We ran ωB97X-D3(BJ) on Al(CH₃)₂Cl + SiH₂I₂ → Al(CH₃)ClI + SiH₂ICH₃ (gas-phase ligand exchange) and found that its Al-I distance (new bond, first product) is 2.44 angstrom, its Mayer bond order between the newly bonded Al and I atoms in the first product is 1.22 and its partial atomic charge (Hirshfeld) on Al in product 1 is 0.50 e.